Calculated properties

Crystal  System  Functional  Computed Eg^dir [eV]
MoSSe  sheet  HSE06  1.982